DFT results

Within rev-vdW-DF2, the elementary step SiH3CH3* → SiH2CH3* + H* on the Si termination of tetragonal WSi2(112) at 16.9 nm⁻² F precoverage (slab cell with a surface area of 1.24 nm²) (remark: the layer has a lower arrangement that the search missed; the surface itself rearranges; counts from the reactant's rearranged layer; the top may be too high, as its layer is in a higher form than the reactant's; may include a further rebuilding of the surface) is found to have a transition-state Si–H bond length for the bond being broken of 1.91 Å, a magnitude of the imaginary frequency at the transition state in the rigid-slab approximation of 637 1/cm, a net adsorbate charge at the transition state from Bader analysis of -0.06 e and a ZPE difference between transition state and initial state of -0.03 eV.
Within rev-vdW-DF2, Si2H6(ads) → SiH3SiH2(ads) + H(ads) on CoSi2(111) (Si termination, Cl precoverage 9.9 nm⁻²) (slab cell with a surface area of 1.12 nm²) (remark: the layer has a lower arrangement that the search missed; the surface itself rearranges; the layer rearranges into a higher form than its reference, and a lower one may exist; may include a further rebuilding of the surface; a lower path may have been missed) is found to have a transition-state Si–H bond length for the bond being broken of 2.05 Å, a magnitude of the imaginary frequency at the transition state in the rigid-slab approximation of 1045 1/cm, a net adsorbate charge at the transition state from Bader analysis of -0.16 e and a ZPE difference between transition state and initial state of -0.05 eV.